First-principles data

With PBEsol+DMFT, we obtain for K3CrH6 (space group Fm-3m) a maximum long-time d-shell magnetic moment in the paramagnetic phase of 3.305 Bohr magnetons and a largest equal-time local magnetic moment of any d shell of 3.480 Bohr magnetons.
With PBEsol, we obtain for BiGeLiTe3 (space group No. 156) a Debye characteristic temperature from elastic data of 203.1 K.
Calculations on neutral antisite Ga on the Pt sublattice in GaIn8Pt3 (space group No. 221) (24-atom supercell) with rMS-RPBEl yield a near-Fermi-level density of states (DOS, window half-width ≈ 0.4 eV) of 0.309 states/eV per atom.
With r2SCAN, we obtain for neutral interstitial H in BaGa6Ni4 (space group No. 187) (33-atom host supercell, chemical potentials taken from the elemental phases) (remark: doubtful: a label or description may not fit the structure that was computed) a defect formation energy of 0.04 eV.
Calculations on Al5BGaGeN8 (space group No. 42) (two widely spaced dopants) with rev-vdW-DF2 (remark: doubtful: it includes the strain energy of another functional's geometry) yield an energy of the pair relative to the two isolated defects of -0.704 eV.
With HSE06, we obtain for a neutral W vacancy in Ba3WO5Cl2 (space group P21/m) (44-atom cell) an average outward breathing displacement of the defect's nearest neighbours of -0.232 Å and a maximum displacement of a host atom from its unrelaxed position of 1.770 Å.
With SevenNet-0 (machine-learned potential), we obtain for CoMoTaTi (space group No. 216) (remark: without LO-TO splitting) a top zone-centre optical mode of 180 cm⁻¹.
With r2SCAN, we obtain for neutral antisite In on the Sb sublattice in Au2InSb (space group No. 187) (32-atom supercell) a near-Fermi-level density of states (DOS, window half-width ≈ 0.4 eV) of 0.302 states/eV per atom.
With DD-RSH-CAM+SOC, we obtain for Ge2Pt5Si3Ti5 (space group No. 44) a theoretical width of the largest electronic gap close to EF of 1.417 eV and a theoretical E_gap (HOMO-LUMO) of 1.417 eV.
Calculations on a neutral Cs self-interstitial in CsHgLiSe2 (space group No. 12) (30-atom host supercell, chemical potentials taken from the elemental phases) with r2SCAN+D3(BJ)-ATM yield a defect formation energy of 1.76 eV.
With r2SCAN+D3(BJ)-ATM+SOC, we obtain for a BaCa2P2(10-11) slab (space group No. 164) (slab thickness = 14.5 Å) an electron affinity (EA) of 1.61 eV.
Calculations on the (10-11) surface of Ta2Nb2C3 (space group R-3m) (10.7 Å film) with HISS yield a theoretical band gap Eg of 0.00 eV.